Computed values

| formula | symmetry | case | theory | remark | result |
|---|---|---|---|---|---|
| otherwise H-covered Si(001)-2×1, with one Ga atom in the nearest like top site that isn't bonded to the site | - | reaction SiH2Cl2(g) → SiH2Cl* + Cl* (dissociative adsorption) at the two atoms of one dimer (bare Si and bare Si), no H on Ga, 2.36 nm² cell | r²SCAN+rVV10 | this method missed its lab check on barriers | Ea from the adsorbed state 0.13 eV; saddle-point energy relative to the separated reactants -0.38 eV; reverse barrier height Eb,rev 2.06 eV; overall kinetic barrier (largest cumulative energy climb between any state and a later one) 0.13 eV |
| reaction of water with GeH(GeH3)2-H (a cluster model for germanium) that breaks the Ge-H bond in aqueous solution | - | 3 further explicit waters, in pure water, direct path with no adduct | ωB97M-V/C-PCM//B3LYP-D4 | this method missed its lab check | relative Gibbs energy of the pre-reactive complex (25 °C, separated reactants as zero) 34.6 kJ mol⁻¹; Gibbs free energy of activation for Ge–O bond formation, Ge–H bond cleavage and 4 H transfers at 25 °C relative to the separated reactants 199.9 kJ mol⁻¹; ΔG of the product complex vs. separated reactants (25 °C) 34.5 kJ mol⁻¹ |
| monoclinic HfO2 | P21/c | H_i, charge +1, C1 symmetry, local vibrational mode: the 2nd highest of 2, a bend or wag of H across its bond to O | PBEsol at r²SCAN's lattice | - | harmonic vibrational frequency 926 cm^-1 |
| β-ZrF4(100) slab | - | reaction ZrI3* + F* + HI(g) → ZrI4* + HF(g) at a top Zr atom (originally bonded to 6 F), 1.54 nm² cell | r²SCAN+rVV10 | not checked against measurements | reaction energy of the ligand uptake step 1.11 eV |
| gas-phase dissociative electron attachment e⁻ + AlH(OiPr) → AlH + OiPr⁻ | - | - | r²SCAN-D4//ωB97X-D3(BJ) | not checked against measurements | thermochemical reaction threshold ΔE(0 K) 1.97 eV |
| orthorhombic Sn6Au4K | Fddd | r2SCAN structure, axes a < b < c | HSE06 + Boltzmann transport with a constant mean free path | not checked against measurements | orbital contribution to the transverse MR ratio (3-axis avg., B·λ = 100 T·nm) 7.3 %; orbital contribution to the transverse MR ratio (3-axis avg., B·λ = 1000 T·nm) 130 %; longitudinal orbital MR (three-axis average, field × mean free path = 100 T nm) 4.0 %; longitudinal orbital MR (three-axis average, field × mean free path = 1000 T nm) 39 % |
| SiO2 on Si(001) (model 3) | - | Si atom (bonded to 3 O at 1.55 to 1.56 Å; 0.0 Å from the defect's centre; 3.3 Å into the amorphous SiO2 from the interface) at a Si dangling bond (backed by three O) (charge +1; 3.3 Å into the amorphous SiO2 from the interface) in a stack | HSE06 | one small model of the interface | q_Si (IAO, ground state) 1.93 e |
| monoclinic ZnGaInO4 | P2/m | nearest-neighbor O_i–O_i pair, Ga and Zn ordered in rows, charge -2, C1 symmetry, local vibrational mode: the 2nd highest of 2 | RPBE at r²SCAN's lattice | its lab check passed, but had no case like this; the structure may be metastable in r2SCAN; may depend on the cell's size and k-points | harmonic vibrational frequency 786 cm^-1 |